First-principles data

compound  space group  functional  net moment [μB per atom]
tetragonal Hf<sub>4</sub>Fe<sub>3</sub>Ir  P4/mmm, #123  PBEsol+SOC  0.10